{"compound": "AlZnNi3Y", "space_group": "#10", "method": "r2SCAN", "ρ_calc [g cm⁻³]": 6.81, "energy relative to the most stable decomposition products [meV per atom]": 17, "E_coh [eV per atom]": 4.34, "DOS at the Fermi level [per eV per atom]": 0.58}
{"compound": "RbBa2P5O15", "space_group": "Pc", "method": "r2SCAN+rVV10", "ρ_calc [g cm⁻³]": 3.69, "energy relative to the most stable decomposition products [meV per atom]": 7, "E_coh [eV per atom]": 5.57}
{"compound": "Ba2RuO5", "space_group": "I4mm", "method": "r2SCAN", "ρ_calc [g cm⁻³]": 5.43, "energy relative to the most stable decomposition products [meV per atom]": 106, "E_coh [eV per atom]": 5.13}
{"compound": "MnNiLiO4", "space_group": "#74", "method": "r2SCAN+U", "ρ_calc [g cm⁻³]": 4.57, "energy relative to the most stable decomposition products [meV per atom]": 10}
{"compound": "In6AgBa", "space_group": "#123", "method": "r2SCAN", "ρ_calc [g cm⁻³]": 6.98, "energy relative to the most stable decomposition products [meV per atom]": -7, "E_coh [eV per atom]": 2.76, "DOS at the Fermi level [per eV per atom]": 0.26}
{"compound": "AlAgSeS", "space_group": "#24", "method": "r2SCAN", "ρ_calc [g cm⁻³]": 4.47, "energy relative to the most stable decomposition products [meV per atom]": 4, "E_coh [eV per atom]": 3.81}
{"compound": "PdIrLaGe2", "space_group": "#129", "method": "r2SCAN", "ρ_calc [g cm⁻³]": 10.10, "energy relative to the most stable decomposition products [meV per atom]": -12, "E_coh [eV per atom]": 5.47, "DOS at the Fermi level [per eV per atom]": 0.55}
{"compound": "ZnSc2O4", "space_group": "Fd-3m", "method": "r2SCAN+rVV10", "ρ_calc [g cm⁻³]": 4.42, "energy relative to the most stable decomposition products [meV per atom]": 41, "E_coh [eV per atom]": 6.30}
{"compound": "PbPt2Te3", "space_group": "P-3m1", "method": "optB86b-vdW", "ρ_calc [g cm⁻³]": 10.42, "energy relative to the most stable decomposition products [meV per atom]": -11, "DOS at the Fermi level [per eV per atom]": 0.52}
{"compound": "Cu2GdO4", "space_group": "#15", "method": "r2SCAN+U", "ρ_calc [g cm⁻³]": 7.41, "energy relative to the most stable decomposition products [meV per atom]": -42}
{"compound": "V2F7", "space_group": "#60", "method": "r2SCAN", "ρ_calc [g cm⁻³]": 3.43, "energy relative to the most stable decomposition products [meV per atom]": 9, "E_coh [eV per atom]": 4.90}
{"compound": "SrAlBO3F2", "space_group": "#190", "method": "r2SCAN", "ρ_calc [g cm⁻³]": 3.99, "energy relative to the most stable decomposition products [meV per atom]": 33, "E_coh [eV per atom]": 6.15}
{"compound": "V4SnO12", "space_group": "#2", "method": "r2SCAN+rVV10", "ρ_calc [g cm⁻³]": 4.28, "energy relative to the most stable decomposition products [meV per atom]": 33, "E_coh [eV per atom]": 5.75}
{"compound": "CuIr", "space_group": "#166", "method": "r2SCAN", "ρ_calc [g cm⁻³]": 16.20, "energy relative to the most stable decomposition products [meV per atom]": 88, "E_coh [eV per atom]": 5.42, "DOS at the Fermi level [per eV per atom]": 1.02}
{"compound": "In3Hg4", "space_group": "#2", "method": "r2SCAN", "ρ_calc [g cm⁻³]": 10.30, "energy relative to the most stable decomposition products [meV per atom]": 7, "DOS at the Fermi level [per eV per atom]": 0.40}
{"compound": "In2Y4N", "space_group": "#139", "method": "r2SCAN", "ρ_calc [g cm⁻³]": 5.59, "energy relative to the most stable decomposition products [meV per atom]": 93, "E_coh [eV per atom]": 4.65, "DOS at the Fermi level [per eV per atom]": 0.46}